First-principles data

## Ag<sub>3</sub>CuF<sub>6</sub> [R-3]
r²SCAN results
conduction-band density-of-states effective mass: 15 m₀
effective density of states at the conduction band edge at 300 K: 1.5e+21 per cm³
splitting between the lowest CB and the next like-spin CB: 0.00 eV
effective mass of holes: 44 m₀
hole DOS effective mass: 23 m₀
effective density of states in the valence band at 300 K: 2.7e+21 per cm³